the reaction CCHCHCC* → CCHCHC* + C* on Rh(100) by optB88-vdW//rev-vdW-DF2 (remark: the same calculation in rev-vdW-DF2 missed its lab check) => Ea from the adsorbed reactant 0.99 eV
the reaction RuCp2* → Ru(Cp)* + (Cp)* on Ru(0001) precovered with 3.8 CO per nm², 1.59 nm² cell by optB88-vdW//rev-vdW-DF2 (remark: the same calculation in rev-vdW-DF2 missed its lab check on clean surfaces' barriers; the saddle is mainly another motion than the bond's breaking) => Ea from the adsorbed reactant 1.35 eV
reaction Ir(Me-amd)(CO)2* → Ir(CH3NC(CH3)NCH2)(CO)2* + H* on Ir(111) precovered with 5.6 NH per nm², 1.61 nm² cell, Me-amd: N,N'-dimethylacetamidinate by rev-vdW-DF2 (remark: this method missed its lab check on clean surfaces' barriers; the layer has a lower arrangement that the search missed; the layer rearranges into a higher form than its reference, and a lower one may exist; the search may have missed a lower arrangement of the layer) => Ea from the adsorbed reactant 0.84 eV, apparent activation energy relative to the gas-phase reactant -1.59 eV, difference in gas-referenced transition-state energy between the covered and clean surfaces (covered − clean) 1.33 eV
the reaction CH3CH(CH3)OH* → CH3C(CH3)OH* + H* on Mo(110) precovered with 8.0 Cl per nm², 1.12 nm² cell by RPBE//rev-vdW-DF2 (remark: the layer rearranges into a higher form than its reference, and a lower one may exist; the barrier may be too low, as DFT didn't follow the whole path; the reactant is unbound in this method, so this means little) => Ea from the adsorbed reactant 1.59 eV